Computed values

DFT-LDA gives CNNaO (No. 160) (under uniaxial strain of +2.4% in the [0001] direction, other dimensions fixed) an energy relative to the unstrained cell of 2.767 meV/atom and a uniaxial stress, positive in tension of 2.834 GPa. PBE+D3(BJ) predicts that MoSSe (No. 186) has a lowest optical phonon at the zone centre (negative if imaginary) of 32.95 cm⁻¹. SevenNet-l3i5 (machine-learned potential) gives a sheet of FeI2 (+2% uniaxial strain along a shortest lattice vector) an energy relative to the unstrained cell of 0.000 meV/atom and a uniaxial stress, positive in tension of -0.001 N/m. GGA-PBE predicts that Br2CsIPb (No. 123) (-0.8% isotropic strain within the (100) plane) has a calculated smallest direct gap of 1.301 eV. PBE+D3(BJ) gives F8SbTa (No. 12) a lattice constant a of 9.002 Å, a lattice constant b of 4.203 Å, a lattice constant c of 9.066 Å, a density of 5.028 g/cm³, a mean distance to the nearest neighbour of 1.986 Å and a β of the conventional cell of 118.9 °. GGA-PBEsol gives Ba2O6PbZr (No. 123) (+2% uniaxial deformation along [110]) a lattice constant a of 4.270 Å, a lattice constant c of 8.411 Å, a density of 7.246 g/cm³, a mean distance to the nearest neighbour of 2.280 Å, a shortest distance from O to its first shell of neighbours of 2.054 Å and a longest distance from O to its first shell of neighbours of 2.151 Å. PBE+D3(BJ) predicts that MoS4W (No. 160) (+1.5% isotropic strain within the (0001) plane) has a volume of 17.7 Å³/atom. GGA-PBE gives HfN2Ta (No. 123) a density of states within about 0.2 eV of the Fermi level of 0.393 states/eV per atom and a mean Fermi velocity of 9.399 10⁵ m/s. GGA-PBE gives CaV2O6 (C2/m) (at 1.5 GPa) a volume of 14.3 Å³/atom. HSE gives Ga2InO6Sc (No. 146) (+2.4% isotropic strain within the (0001) plane) a calculated band gap of 3.83 eV. r²SCAN gives Ca2CrGaO5 (Ima2) a magnetic moment of 0.00 μB/atom. MACE-MPA-0 (machine-learned potential) gives Ti3V3GeSi2 (P-62m) a bulk modulus of 144 GPa. r²SCAN predicts that AlGa2N4Y (No. 156) has a hole mass (harmonic mean over directions) of 0.879 m_e. GGA-PBE predicts that AlMoRu2 (No. 225) has a formation energy of -0.29 eV/atom. GGA-PBE gives Co2Al13Zn (Amm2) a density of 3.600 g/cm³, a mean distance to the nearest neighbour of 2.579 Å, a lattice constant a of 8.980 Å, a lattice constant b of 5.331 Å, a lattice constant c of 10.29 Å and a mean distance from the Zn site to its 12 nearest neighbours of 2.851 Å. GGA-PBEsol predicts that AlGa2InP4 (No. 115) (+4.5% uniaxial deformation along [001]) has a lowest optical phonon at the zone centre (negative if imaginary) of 69.14 cm⁻¹.